Calculated properties

* La$_{3}$Sn$_{4}$ (Cmcm), r2SCAN structure, axes a < b < c: HSE06 ballistic conductance per unit area across the (001) plane 0.224 ×10¹⁵ S/m², ballistic conductance per unit area across the (100) plane 0.214 ×10¹⁵ S/m², ballistic conductance per unit area across the (010) plane 0.163 ×10¹⁵ S/m², ballistic conductance per unit area across the (110) plane 0.211 ×10¹⁵ S/m², ballistic conductance per unit area across the (101) plane 0.216 ×10¹⁵ S/m², ballistic conductance per unit area across the (011) plane 0.179 ×10¹⁵ S/m²
* elementary step CCHCHCHC* → CHCHCHC* + C* over Rh(111) in the presence of 4.0 preadsorbed N* per nm², 1.01 nm² cell: harmonic transition-state theory on optB88-vdW//rev-vdW-DF2 (remark: the same calculation in rev-vdW-DF2 missed its lab check on clean surfaces' barriers; the layer rearranges into a higher form than its reference, and a lower one may exist) log₁₀(k_−1/s⁻¹), reverse step, per site with θ = 1 for each reacting adsorbate, T = 300 °C 6.8
* reaction Al(hfac)I2* → AlI2* + hfac* on Al-terminated θ-CuAl2(001), hfac: hexafluoroacetylacetonate: harmonic transition-state theory on RPBE//rev-vdW-DF2 log10 of the reaction probability per gas-surface collision at 300 °C -2.2
* reaction hfac* + O* → CF3C(O)CC(CF3)O* + OH* on Ir(111), hfac: hexafluoroacetylacetonate: harmonic transition-state theory on r2SCAN+rVV10//rev-vdW-DF2 (remark: the same calculation in rev-vdW-DF2 missed its lab check on barriers) log10 of the forward rate constant in s⁻¹ at 200 °C, per site at unit coverages 0.1, log10 of the forward rate constant in s⁻¹ at 300 °C, per site at unit coverages 2.5, log10 of the forward rate constant in s⁻¹ at 400 °C, per site at unit coverages 4.2, log₁₀(k_−1/s⁻¹), reverse step, per site with θ = 1 for each reacting adsorbate, T = 300 °C 3.7
* amorphous In-Ga-Zn oxide (In:Ga:Zn = 5:1:6), O atom (of a hydroxyl; neighbours Zn at 2.02 Å (which has 4 O), In at 2.13 Å (5 O), In at 2.52 Å (6 O); H at 1.014 Å; 1.01 Å from the defect) at interstitial H (charge +1; as a hydroxyl; nearest metals Zn at 2.5 Å, In at 2.5 Å, Ga at 2.6 Å, Zn at 2.7 Å and Zn at 3.0 Å): r2SCAN with a full core hole (remark: such values missed their lab check; a learned potential made the glass; includes a lasting rearrangement of the glass) O K-edge absorption onset shift relative to the same atom without the defect 1.91 eV, O K-edge NEXAFS centroid shift referenced to the same atom without the defect 1.12 eV
* low-density non-crystalline InGaZnO$_{4}$ (mass density 5.24 g/cm³), Zn atom (bonded to 4 O; 2.45 Å from the defect) at an O vacancy holding two H (charge +2; as one H on metal and a hydroxyl; the missing O was bonded to 2 Ga and 1 Zn; nearest metals Ga at 1.8 Å, Zn at 2.0 Å, Ga at 2.7 Å, Zn at 3.1 Å and Zn at 3.6 Å): r2SCAN (remark: not checked against measurements; a learned potential made the glass; without the cell's charged background, about 0.2 eV higher per unit of positive charge; with the core hole its sign may differ) Zn 1s binding energy shift in the initial-state approximation, relative to the Zn mean in the pristine film -0.19 eV, Zn 1s binding energy shift without final-state effects, relative to the same atom in the absence of the defect 0.67 eV
* SiC (P6$_{3}$mc), slip by 1/3[1$\bar{1}$00] on the (0001) plane, 6H polytype, in the glide set, under 3% compressive strain along the plane's normal, counting the work against that constant stress: LDA on r2SCAN geometries (remark: not checked against measurements) γ$_{us}$ (normal relaxation only) 3312 mJ/m², γ-surface energy at the full slip vector, atoms relaxed only perpendicular to the slip plane 3.4 mJ/m²
* gas-phase reaction Hf(MeCp)(OH)3 → Hf(MeCp)(OH)2 + OH: PBE0-D3(BJ) Hf-O bond length to the leaving ligand in the reactant 1.963 Å, total Wiberg-Mayer bond order to the leaving ligand 0.93, k$_{rel}$ (relaxed force constant) of the bond undergoing dissociation 293 N/m, q$_{Bader}$(LG), reactant (LG = leaving group) -0.68 e, D$_{e}$ (frozen fragment geometries) 543 kJ/mol
* Co at the coincidence interface of Cu(111) with β-Si3N4(0001), most stable interstitial site, one solute atom per 0.50 nm², matched at 9:1 surface cells, rotated by 0°, Si3N4 strained by -0.3% and -0.3%: r2SCAN (remark: not checked against measurements; an idealized interface, with no sites tried inside the Si3N4) impurity segregation energy with respect to the substitutional position in bulk Cu (negative = attractive) 0.44 eV
* Pb in place of Hf at the 180° domain wall on (010) in polar orthorhombic (Pca21) Hf0.5Zr0.5O2, with the tetragonal pattern reversed and the polar layers in register, which is locally Pbca, cations ordered in planes that alternate along c, charge 0, defect at (0, 0, 0) of the non-polar parent's cell, one defect per 53 Å² of wall: LDA on r2SCAN+rVV10 geometries (remark: not checked against measurements) E$_{b}$ to the domain wall (positive if attractive) 0.012 eV, absolute domain-to-domain energy difference of the defect 0.001 eV
* wurtzite GaN co-doped with Ca (8.33% of cation sites) and Ta (4.17% of cation sites), stress-free, one quasi-random Ga42Ca4Ta2N48 cell, lowest unconstrained path found for polarization reversal in 48 formula units: PBEsol (remark: not checked against measurements) polarization reversal barrier 90.4 meV per formula unit
* CHC(CH)N adsorbed on Mo(111): optB88-vdW//rev-vdW-DF2 (remark: the same calculation in rev-vdW-DF2 missed its lab check) reaction energy to form it from the gases CH$_{4}$, NH$_{3}$ and H$_{2}$ 2.31 eV
* amorphous Si3N4 with 4.3 NH2 and 4.3 NH per nm², MoO2Cl2 adsorbed on a full inhibitor layer of butyltrihydroxysilane (bound by Si(nBu)(OH)3 + NH2* → SiC4H11O3* + NH3; 3.4 per nm²), 1.16 nm² cell, gas at 10 Pa: transition-state theory on HSE06-D3(BJ)//r2SCAN+rVV10 (remark: not checked against measurements; one patch of a glass that a learned potential made; the slab has a lower form; with estimated vibrations) log10 of the equilibrium site occupancy (fraction of sites) by the intact molecule at 400 °C, neglecting reactions -9.5
* silicon–hydrogen bond hydrolysis in Si(OH)$_{3}$-H by liquid water, 3 further explicit waters, in pure water, associative path: LC-ωPBE-D3(BJ)/SMD//B3LYP-D4 (remark: this method missed its lab check) Gibbs energy change ΔG for forming the prereaction complex from the separated reactants at 25 °C 13.2 kJ/mol, relative Gibbs free energy of TS1 (Si-O bond forming and 2 H transfers, 25 °C, separated reactants set to zero) 87.3 kJ/mol, free energy of the adduct intermediate relative to the isolated reactants at 25 °C 87.9 kJ/mol, ΔG‡ of TS2 (Si–H scission with H transfer, 25 °C) measured from the separated reactants 105.9 kJ/mol, product-complex free energy at 25 °C, referenced to the free reactants -67.1 kJ/mol
* Si$_{2}$Cl$_{6}$ on Si(100)(2×1) with a single NH$_{2}$ and a single H on each dimer, the NH$_{2}$ groups aligned on one side of the row, coverage 0.85 per nm², intact: r2SCAN+rVV10 d$_{min}$(Si_ads-N_surf) 1.95 Å, largest Si-Cl bond length change upon adsorption 0.095 Å, largest change in silicon-silicon bond length on adsorption 0.037 Å
* the gas-phase dissociative electron attachment e⁻ + FeCl2 → FeCl + Cl⁻: r2SCAN-D4//ωB97X-D3(BJ) (remark: not checked against measurements; a ground state's spin is unsure) thermochemical threshold at 0 K 1.17 eV
* wurtzite GaN (P63mc), As on N's site next to interstitial H, charge +1: r2SCAN average net Bader charge of 2 gallium atoms at a distance of 3.1 Å from the defect centre 1.43 e, net Bader charge of one nitrogen atom located 3.5 Å from the centre of the defect -1.60 e, net Bader charge of one gallium atom located 3.8 Å from the centre of the defect 1.64 e, net Bader charge of one gallium atom located 4.2 Å from the centre of the defect 1.63 e, net Bader charge of one nitrogen atom located 4.2 Å from the centre of the defect -1.62 e
* monoclinic HfO$_{2}$ (P2$_{1}$/c), substitutional silicon on the hafnium site (Si$_\text{Hf}$), net spin 1 μB at charge +1 and 0 μB at charge 0: r2SCAN + one-dimensional multiphonon theory with HSE06 coupling (remark: the host also self-traps holes; from an extrapolated curve; near or past the s-wave limit, so it only shows fast capture; such values missed their lab check badly, and real capture can be far faster) hole capture cross-section σ$_{p}$ at 300 K via direct multiphonon emission, defect charge q = 0 before capture 1.1e-17 cm²
* amorphous Ta$_{2}$O$_{5}$ film surface with an areal OH density of 4.7/nm², reaction Mo(C6H6)2 → Mo(C6H6)* + C6H6, 1.27 nm² cell: r2SCAN+rVV10 (remark: not checked against measurements; a structure isn't fully relaxed; one patch of a glass that a learned potential made; the slab has a lower form) reaction energy from the separated reactants to the separated products 1.71 eV, E(separated products) − E(separated reactants), with the surface annealed 1.21 eV
* the 180° domain wall on (10-10) in wurtzite LiI, the zigzag inversion boundary IDB*, at -3% biaxial strain across the polar axis: PBEsol (remark: not checked against measurements) DW energy 30.2 mJ/m², DW migration barrier (whole wall, one step) 79.4 mJ/m², polarization jump across the domain wall 49.8 μC/cm²
* one Rh atom on free-standing monolayer 1H-MoS2 with Nb in place of one Mo: RPBE on r2SCAN+rVV10 geometries (remark: not checked against measurements; assumes that the spin changes freely) ΔE‡ for passage through the sheet, relative to the landing site 4.27 eV
* cleavage of the Si–O bond by aqueous H$_{2}$PO$_{4}$⁻ in the Si(OH)F$_{2}$-OSiH$_{3}$ cluster model of SiO$_{2}$, 3 further explicit waters, etchant at 1 mol/L, associative path: LC-ωPBE-D3(BJ)/SMD//B3LYP-D4 (remark: this method missed its lab check; the change with temperature is unreliable) common logarithm of the transition-state theory (TST) rate per bond per second in 1 molar etchant at 80 °C 6.8, common logarithm of the transition-state theory (TST) rate per bond per second in 1 molar etchant at 160 °C 6.2
* monoclinic Ga$_{2}$O$_{3}$, lithium–chlorine defect pair (Li$_\text{Ga}$–Cl$_\text{O}$), in its lowest form at each charge: HSE06 (remark: not checked against measurements) (0/-1) thermodynamic transition level above the valence band edge 1.33 eV, pressure coefficient of ε(0/-1) − E$_{V}$ -8 meV/GPa, shift per unit pressure of the (0/-1) trap depth measured from the conduction band edge, E$_{C}$ − E$_{T}$ 54 meV/GPa
* gas-phase ion-pair formation e⁻ + nBuNH2 → nBu⁺ (rearranged) + NH2⁻ + e⁻, parent molecule: butylamine: B2GP-PLYP-D3(BJ)//ωB97X-D3(BJ) (remark: not checked against measurements) thermochemical threshold at 0 K 9.90 eV
* nitrogen on the oxygen site with added hydrogen near the interface of a-HfO$_{2}$ on a-InGaZn$_{4}$O$_{7}$, 2.7 Å into the amorphous InGaZn4O7 from interface 1: r2SCAN (remark: one site in one model; includes a wider rearrangement of the stack; the passivant doesn't stay bonded at the defect; not checked against measurements) E$_{b}$(H) referenced to H interstitial 5.8 Å inside a-InGaZn$_{4}$O$_{7}$, bound > 0, E$_{F}$ = E$_{V}$ of a-InGaZn$_{4}$O$_{7}$ 0.58 eV
* TiN(001)–amorphous HfO$_{2}$–TiN(001) junction with O added at an areal density of 5.2 nm⁻², Hf atom (bonded to 6 O at 1.99 to 2.24 Å and 1 Cl at 2.90 Å; bonded to the added Cl; 3.0 Å into the amorphous HfO2 from the electrode's outer plane) at Cl on N's site (in the electrode's outer plane) in a stack: LAK ΔSCF on r2SCAN geometries (remark: atoms' shifts narrowly missed their lab check; one small model of the interface; the stack has a lower, rebuilt form; includes a wider rearrangement of the stack; atoms move off their sites; the shift's zero is unsure by a few tenths of an eV; the frozen core made Hf's shifts 21% too large in test molecules) shift in the hafnium 4f core-electron binding energy from its mean between 3 and 5.5 Å from the metal in defect-free amorphous HfO$_{2}$ 0.37 eV
* Cu adatom on a free-standing 1T-HfSe$_{2}$ monolayer containing a single top-layer Se vacancy: HSE06+rVV10 on r2SCAN+rVV10 geometries (remark: the same calculation in r2SCAN+rVV10 missed its lab check) binding strength at the deepest site, measured from the isolated atom (positive if bound) 3.32 eV, saddle-point energy for permeation relative to the free atom -2.17 eV, energy at the most stable site relative to an adatom on the pristine sheet -0.89 eV, energy of the penetration transition state referenced to the adatom on the pristine sheet 0.26 eV
* product complex for Si(OCH$_{3}$)$_{3}$(CH$_{2}$CH$_{2}$CH$_{3}$) + Si(NH$_{2}$)$_{4}$ → Si(NH$_{2}$)(OCH$_{3}$)$_{2}$(CH$_{2}$CH$_{2}$CH$_{3}$) + Si(NH$_{2}$)$_{3}$(OCH$_{3}$) in the gas phase, singlet; second reactant: a molecular model of an amino group; surface modeled: silicon nitride: PW6B95-D3(BJ)//ωB97X-D3(BJ) (remark: not checked against measurements) H(298 K) − ΣH(free reactants, 298 K) -34.1 kJ/mol
* SiCH3(a) → CH3(a) + Si(a) on the Co(0001) facet: optB88-vdW//rev-vdW-DF2 (remark: the same calculation in rev-vdW-DF2 missed its lab check) E$_{a}$ from the adsorbed reactant 1.37 eV
* aqueous Si(OH)$_{3}$-C(SiH$_{3}$)$_{3}$ + HF$_{2}$⁻ reaction (Si-C bond broken, SiC or SiCO cluster model), 3 further explicit waters, etchant at 1 mol/L, associative path: ωB97M-V/SMD//B3LYP-D4 (remark: this method missed its lab check) gas-phase electronic term ΔE‡_gas of the Gibbs energy of activation at 25 °C -103.9 kJ/mol, implicit-solvent correction to the activation free energy at 25 °C 123.1 kJ/mol, ZPE correction to the activation free energy at 25 °C 10.0 kJ/mol, thermal enthalpy contribution to the Gibbs free energy of activation at 25 °C -0.4 kJ/mol, entropy term (-TΔS) of the free energy barrier at 25 °C 54.6 kJ/mol
* gas-phase ion-pair dissociation e⁻ + CrCl$_{4}$ → CrCl$_{3}$⁺ + Cl⁻ + e⁻: CCSD(T)//ωB97X-D3(BJ) (remark: not checked against measurements; some of this molecule's thresholds have a large triples correction) thermochemical threshold at 0 K 9.10 eV
* amorphous indium zinc oxide with an atomic In:Zn ratio of 1:3, Zn atom (bonded to 4 O; 3.63 Å from the defect) at an O vacancy (charge +2; the missing O was bonded to 2 In and 1 Zn; nearest metals In at 2.3 Å, Zn at 2.3 Å, In at 2.7 Å, Zn at 2.8 Å and Zn at 2.9 Å): r2SCAN (remark: such values missed their lab check; a learned potential made the glass) ⁶⁷Zn NMR quadrupolar coupling parameter C_Q -17.7 MHz, EFG asymmetry parameter η 0.52